Simulation summary

Ta2CN in Cm by PBEsol → density 14.73 g/cm³, mean distance to the nearest neighbour 2.219 Å, lattice constant a 5.948 Å, lattice constant b 11.42 Å, lattice constant c 5.944 Å, β of the conventional cell 120.0 °
CdO₁₀Sn₄Zn in Amm2 by r2SCAN → density 6.172 g/cm³, mean distance to the nearest neighbour 2.030 Å, lattice constant a 10.54 Å, lattice constant b 3.938 Å, lattice constant c 10.53 Å, mean distance from the Cd site to its 6 nearest neighbours 2.298 Å
SrAg2 in Fd-3m by PBE → density 6.714 g/cm³, mean distance to the nearest neighbour 3.154 Å, lattice constant a 8.435 Å, mean distance from the Sr site to its 16 nearest neighbours 3.536 Å
BiLaO₆Sc₂ in I4̄2m by PBEsol → density 6.863 g/cm³, mean distance to the nearest neighbour 2.137 Å, lattice constant a 5.645 Å, lattice constant c 8.107 Å, mean distance from the Bi site to its 4 nearest neighbours 2.434 Å
InSc2BN4 in Cm by PBEsol → density 4.570 g/cm³, mean distance to the nearest neighbour 1.832 Å, lattice constant a 11.40 Å, lattice constant b 3.433 Å, lattice constant c 5.737 Å, β of the conventional cell 118.5 °
KNbO₆SrZr in F4̄3m by r2SCAN → density 4.984 g/cm³, mean distance to the nearest neighbour 2.177 Å, lattice constant a 8.154 Å, mean distance from the K site to its 12 nearest neighbours 2.883 Å
LiGaSe₂ (lithium gallium diselenide) in Cm by PBE → density 4.025 g/cm³, mean distance to the nearest neighbour 2.412 Å [experiment: LiGaSe2 (Pna21): density = 4.24 g/cm³ (single crystal, calculated from X-ray cell)]
zinc aluminate spinel in Fd3̄m, uniaxial strain ε = -2.4% along [001] by PBE → density 4.487 g/cm³, mean distance to the nearest neighbour 1.919 Å, shortest distance from Zn to its first shell of neighbours 1.970 Å, longest distance from Zn to its first shell of neighbours 1.970 Å, mean transverse strain 0.859 % [experiment: unstrained ZnAl2O4 (gahnite, Fd-3m): density = 4.62 g/cm³ (298 K, specific gravity)]
6H-SiC in P63mc, started as P63mc (form 1) by PBEsol → density 3.216 g/cm³, mean distance to the nearest neighbour 1.886 Å, lattice constant a 3.081 Å, lattice constant c 15.12 Å, shortest distance from Si to another atom 1.885 Å [experiment: density = 3.22 g/cm³ (6H, ceramic, hot pressed, 92% 6H with minor other polytypes, minimal porosity), a = 3.073, c = 15.118 Å (hexagonal)]
Ta3SbN4O4 in Cm by r2SCAN → density 7.998 g/cm³, mean distance to the nearest neighbour 1.946 Å, lattice constant a 13.02 Å, lattice constant b 3.879 Å, lattice constant c 6.749 Å, β of the conventional cell 107.1 °
1T-SSeSn by PBE+D3(BJ) → density 5.288 g/cm³, mean distance to the nearest neighbour 2.643 Å, lattice constant a 3.754 Å, lattice constant c 5.910 Å, mean distance from the Sn site to its 6 nearest neighbours 2.657 Å
Sn2GeC in Pmm2 by PBEsol → density 6.344 g/cm³, mean distance to the nearest neighbour 2.233 Å, lattice constant a 3.297 Å, lattice constant b 4.280 Å, lattice constant c 5.974 Å, mean distance from the C site to its 4 nearest neighbours 2.148 Å